Calculated properties

AuCuNi3Sn2 (Cm, no. 8), (010)-oriented surface, 9.8 Å thick film; r²SCAN; surface energy σ: 1.17 J m⁻²